Simulation summary

[r2SCAN+rVV10] Si(111):H (one H per top-layer Si), reaction Si-H* + InMe3 → Si-InMe2* + CH4 (ligand exchange on a hydrogen-ended surface), A_cell = 1.15 nm²: saddle-point distance R(H···C) of the bond formed in the reaction = 1.64 Å, saddle-point distance R(In···Si) of the bond formed in the reaction = 3.03 Å, TS bond length of the scissile Si-H bond = 1.83 Å, TS bond length of the scissile In-C bond = 2.38 Å, saddle-point imaginary-mode frequency (lower bound) = 1147 cm^-1
[B2GP-PLYP-D3(BJ)//ωB97X-D3(BJ)] gaseous CoF2(OH)⁺, sextet, cation of: difluoro(hydroxo)cobalt (remark: the quartet is spin-contaminated, so the true gap may differ much; a ground state's spin is unsure): electronic spin-state splitting E_quartet − E_sextet = 0.10 eV
[PBEsol] L12 scandium trialuminide (#221), Sc on the Al site (Sc_{Al}) (remark: not checked against measurements): lowest principal elastic dipole moment (positive sign: defect expands the lattice) = 6.0 eV, intermediate eigenvalue of the elastic dipole tensor (positive for lattice expansion) = 6.0 eV, maximum eigenvalue of the elastic dipole tensor Pij (positive = expansive) = 7.0 eV
[r2SCAN-D4//ωB97X-D3(BJ)] the gas-phase silylation SiCl4 + SiH4 → SiH3SiCl3 + HCl (remark: not checked against measurements): ΔH_rxn at 298 K = 85.6 kJ/mol
[rev-vdW-DF2] O2 adsorbed on Co(0001) (remark: this method missed its lab check; some starts fell apart, so it may be short-lived): adsorption energy E_ads (negative = bound) = -0.83 eV, E_f (vs. H2O(g), H2(g)) = 4.02 eV
[RPBE//rev-vdW-DF2] decomposition of adsorbed CHCCHC to adsorbed CHCCH and adsorbed atomic carbon on the Ir(111) surface: barrier height from the adsorbed reactant to the transition state = 1.59 eV
[PBE0-D3(BJ)//ωB97X-D3(BJ)] gas-phase dissociative ionization e⁻ + Nb(NtBu)Cl2 → NbCl2 + NtBu⁺ (rearranged) + 2 e⁻ (remark: not checked against measurements): 0 K thermochemical threshold energy = 11.14 eV
[dielectric-dependent range-separated hybrid r2SCAN] Pd_Pt in free-standing monolayer 1T-PtSe2 (remark: such values missed their lab check): acceptor ionization energy (0/−1) = 2.17 eV, (0/−1) charge transition level below the CBM = 0.30 eV, vacuum-referenced (0/-1) charge transition level = -4.27 eV